DFT results

Q: What does HSE06 (partly with r2SCAN force constants) + T-matrix and Boltzmann transport give for As on In's site in ZnInGaO4 (R3m) (ordered model, neutral, 1e20 defects/cm³) (remark: the same calculation in r2SCAN missed its lab check; the real, disordered material conducts heat much less well)?
A: The mean inverse phonon lifetime at 1.5 THz from defect-induced force-constant changes alone is 1.5 ns⁻¹.